Calculated properties

crystal & symmetry & case & theory & result & experiment \\
\hline
ordered In0.25Ga0.75As & #6 & - & r²SCAN & average distance from As to its 4 nearest neighbors 2.504 Å & - \\
HfPt & Cmcm & on the lattice of TiPt & HISS & theoretical band gap 0.0 eV & - \\
Ba2InO3Br & #129 & biaxial ε∥ = +1%, (001) plane & SOGGA11-X & theoretical band gap 5.2 eV & - \\
LuInSb2O8 & Cm & - & r²SCAN & average volume per atom 14 Å^3/atom & - \\
Li2SnN2 & P-3m1 & - & vdW-DF2 & average volume per atom 11 Å^3/atom & - \\
Ir2CdAl & #65 & - & r2SCAN+SOC & average volume per atom 15 Å^3/atom & - \\
AgCuZnGeTe4 & I-4 & +1.5% biaxial strain in the (001) plane, other dimensions held & GGA-PBEsol & frequency of the lowest Γ-point optical mode (negative values denote imaginary frequencies) 43.64 cm⁻¹ & - \\
Ti2Nb2Ru & I4/mmm & - & r²SCAN & frequency of the lowest Γ-point optical mode (negative values denote imaginary frequencies) 92.97 cm⁻¹ & - \\
LaHgHfP3 & #11 & - & HSE & E_f -0.9 eV per atom & - \\
SrRuTeO6 & #149 & uniaxially strained by -1.6% along [0001] & r²SCAN & frequency of the lowest Γ-point optical mode (negative values denote imaginary frequencies) 129.5 cm⁻¹ & - \\
Fe2ZnGaAl2 & #38 & - & MACE-MPA-0 (machine-learned potential) & average volume per atom 13 Å^3/atom & - \\
ordered VPtS3Te0.5Se0.5 & #8 & - & HSE06+D3(BJ) & magnetic moment per atom 0.2 μ_B/atom & - \\
sodium metagallate & #122 & biaxial ε∥ = -3%, (100) plane & PET-OMat-S (machine-learned potential) & strain energy 9.597 meV atom⁻¹; mean in-plane normal stress in the tension-positive convention -3.936 GPa & - \\
BaMnGa2Ge & #123 & - & GGA-PBEsol & E_f -0.4 eV per atom & - \\
AgCNS & #8 & - & HSE & volumetric mass density 2.914 g/cm3; mean NN distance 1.550 Å; mean nearest-neighbour distance of Ag 2.226 Å & AgCNS (C2/c): density = 3.746 g/cm³ \\
Ni3InAl2 & P4/mmm & - & r²SCAN & phonon contribution to the basal-plane electrical resistivity at room temperature 6.028 μΩ-cm; c-axis ρe-ph at room temperature 7.688 μΩ-cm; total EPC strength λ 0.247; electron mean free path λ (300 K) 18.19 nm & - \\